Computed values

[DFT-HSE06] VWZn (P3m1): electronic density of states near the Fermi level (within about 0.2 eV) = 0.473 states/eV per atom, mean Fermi speed = 3.772 10⁵ m/s